Simulation summary

Within LDA, CoMoN2 (P63/mmc) is found to have an energy of formation of -0.40 eV/atom.

La4NiPt3Bi4 (P-43m, cubic) was studied in r²SCAN, where its density equals 10.35 g/cm³, its mean distance to the nearest neighbour equals 2.956 Å, its lattice constant a equals 6.888 Å, its mean distance from Ni to its 8 nearest neighbours equals 2.945 Å and its mean distance from Pt to its 8 nearest neighbours equals 2.995 Å.

Within PBEsol+U, BaSrCrTaO6 (F-43m, cubic) (at 2 GPa) (remark: not the ground state) is found to have a largest spin moment on one atom of 2.693 μB.

Within LDA (VWN), TbSBr (Pmmn, orthorhombic) (remark: not the ground state) is found to have a net moment of 2.00 μB/atom.

ordered BeHg0.5Zn0.5Se2 (Cm, monoclinic) (+5.4% shear strain between [100] and [010]) was studied in r²SCAN (remark: without LO-TO splitting), where its top optical phonon equals 510 cm-1.

Within PET-MAD-S 1.6 (machine-learned potential), SrSnSe2 (Cm, monoclinic) is found to have an energy of formation of -1.42 eV/atom.

SnZrCl6 (R-3, rhombohedral) (+1.6% uniaxial strain along [0001]) was studied in SOGGA (remark: without LO-TO splitting), where its top optical phonon equals 322 cm-1.

BeCu2I4 (I-42m, tetragonal) was studied in r²SCAN, where its volume equals 29.7 Å³/atom.

Within HSE06, LaBi2Sb (C2/m) is found to have a calculated band gap of 0.00 eV.

Within LDA, BaAg2Ge3 (P6/mmm) is found to have an energy of formation of -0.24 eV/atom.

Within PBEsol, Al5N4As (I-4m2) is found to have a lowest optical phonon at the zone centre (negative if imaginary) of 96.19 cm⁻¹.

Within PET-OMat-S (machine-learned potential), Y2NiZnSi2 (Pmm2) (at 10 GPa) is found to have a lowest optical phonon at the zone centre (negative if imaginary) of 133.2 cm⁻¹.